DFT results

Formula; Case; Method; Remark; Result
a-InGaZnO4 (low density, 4.75 g/cc); O atom (neighbours Ga at 1.77 Å (which has 4 O), Zn at 1.94 Å (4 O), Zn at 1.96 Å (3 O)), melt-quench model no. 7, without defects, 1 eV smearing, energy calibration from the experimental ZnO peak position; r²SCAN with a full core hole; "such values missed their lab check; a learned potential made the glass"; "onset of the O K-edge absorption (where the cross-section reaches 0.25 Mb) 531.79 eV; centroid of the O K-edge absorption (over 528 to 548 eV) 538.49 eV; peak energy of the O K-edge absorption (1st of 3 peaks) 533.9 eV; peak energy of the O K-edge absorption (2nd of 3 peaks) 536.9 eV; peak energy of the O K-edge absorption (3rd of 3 peaks) 539.0 eV"
amorphous Ga-Zn-O with Ga:Zn = 1:2; O atom (neighbours Ga at 1.84 Å (which has 4 O), Zn at 1.89 Å (4 O), Zn at 1.94 Å (4 O)), melt-quench model no. 5, without defects, 1 eV smearing, energy calibration from the experimental ZnO peak position; r²SCAN with a full core hole; "such values missed their lab check; a learned potential made the glass"; "onset of the O K-edge absorption (where the cross-section reaches 0.25 Mb) 532.34 eV; centroid of the O K-edge absorption (over 528 to 548 eV) 538.51 eV; peak energy of the O K-edge absorption (1st of 3 peaks) 534.5 eV; peak energy of the O K-edge absorption (2nd of 3 peaks) 536.4 eV; peak energy of the O K-edge absorption (3rd of 3 peaks) 542.6 eV"
amorphous In-Ga-O with In:Ga = 2:1; "O atom (neighbours Ga at 1.88 Å (which has 5 O), Ga at 2.04 Å (5 O), In at 2.15 Å (6 O); 2.49 Å from the defect) at an O vacancy (charge 0; the missing O was bonded to 1 In and 2 Ga; nearest metals Ga at 2.0 Å, In at 2.1 Å, Ga at 2.3 Å, In at 2.4 Å and In at 3.2 Å), smeared by 1 eV, energy axis anchored to the peak position measured for ZnO"; r²SCAN with half a core hole; "such values missed their lab check; a learned potential made the glass"; "onset of the O K-edge absorption (where the cross-section reaches 0.25 Mb) 531.45 eV; centroid of the O K-edge absorption (over 528 to 548 eV) 538.92 eV; peak energy of the O K-edge absorption (1st of 2 peaks) 533.4 eV; peak energy of the O K-edge absorption (2nd of 2 peaks) 540.6 eV"
amorphous oxide with a metal composition of In:Ga:Zn = 10:1:1; "O atom (neighbours In at 2.16 Å (which has 6 O), In at 2.16 Å (6 O), In at 2.18 Å (6 O), In at 2.19 Å (5 O); 3.65 Å from the defect) at an O vacancy (charge +2; the missing O was bonded to 2 In and 1 Ga; nearest metals Ga at 2.1 Å, In at 2.4 Å, In at 2.4 Å, Zn at 2.9 Å and In at 3.5 Å), smeared by 1 eV, energy axis anchored to the peak position measured for ZnO"; r²SCAN with a full core hole; "such values missed their lab check; a learned potential made the glass"; "onset of the O K-edge absorption (where the cross-section reaches 0.25 Mb) 531.74 eV; centroid of the O K-edge absorption (over 528 to 548 eV) 538.32 eV; peak energy of the O K-edge absorption (1st of 2 peaks) 533.6 eV; peak energy of the O K-edge absorption (2nd of 2 peaks) 537.1 eV"
amorphous In-Zn oxide (In:Zn = 2:1); mean spectrum of 8 random O atoms, defect-free, quenched sample 3, 1 eV broadening, energy scale calibrated to ZnO's measured peak; r²SCAN with a full core hole; "such values missed their lab check; a learned potential made the glass"; "onset of the O K-edge absorption (where the cross-section reaches 0.25 Mb) 531.60 eV; centroid of the O K-edge absorption (over 528 to 548 eV) 538.41 eV; peak energy of the O K-edge absorption (the only peak) 533.3 eV"
amorphous oxide with a metal composition of In:Ga:Zn = 5:1:3; O atom (neighbours In at 2.07 Å (which has 5 O), In at 2.18 Å (6 O), In at 2.23 Å (5 O), In at 2.47 Å (6 O)), melt-quench model no. 6, without defects, 1 eV smearing, energy calibration from the experimental ZnO peak position; LAK with a full core hole on r²SCAN geometries; "such values missed their lab check; a learned potential made the glass"; "onset of the O K-edge absorption (where the cross-section reaches 0.25 Mb) 530.93 eV; centroid of the O K-edge absorption (over 528 to 548 eV) 538.25 eV; peak energy of the O K-edge absorption (1st of 3 peaks) 532.5 eV; peak energy of the O K-edge absorption (2nd of 3 peaks) 536.6 eV; peak energy of the O K-edge absorption (3rd of 3 peaks) 539.7 eV"
amorphous form of Ga2O3; O atom (neighbours Ga at 1.81 Å (which has 4 O), Ga at 1.82 Å (5 O), Ga at 2.09 Å (6 O)), melt-quench model no. 8, without defects, 1 eV smearing, energy calibration from the experimental ZnO peak position; r²SCAN with a full core hole; "such values missed their lab check; a learned potential made the glass"; "onset of the O K-edge absorption (where the cross-section reaches 0.25 Mb) 532.51 eV; centroid of the O K-edge absorption (over 528 to 548 eV) 539.10 eV; peak energy of the O K-edge absorption (1st of 3 peaks) 534.7 eV; peak energy of the O K-edge absorption (2nd of 3 peaks) 539.9 eV; peak energy of the O K-edge absorption (3rd of 3 peaks) 543.4 eV"
amorphous In-Zn-O with In:Zn = 1:2; O atom (neighbours Zn at 1.97 Å (which has 4 O), Zn at 1.99 Å (5 O), Zn at 2.11 Å (4 O), In at 2.15 Å (6 O)), melt-quench model no. 5, without defects, 1 eV smearing, energy calibration from the experimental ZnO peak position; r²SCAN with a full core hole; "such values missed their lab check; a learned potential made the glass"; "onset of the O K-edge absorption (where the cross-section reaches 0.25 Mb) 531.89 eV; centroid of the O K-edge absorption (over 528 to 548 eV) 538.45 eV; peak energy of the O K-edge absorption (1st of 2 peaks) 534.7 eV; peak energy of the O K-edge absorption (2nd of 2 peaks) 537.1 eV"